Computed values

## Ba2SnGe (barium tin germanide) [Amm2], biaxial ε∥ = +2.25%, (001) plane
r²SCAN results
volume: 37.7 Å³/atom

## TaRu5Si4 (tantalum ruthenium silicide) [P4/mmm]
GAM results
bulk modulus: 290 GPa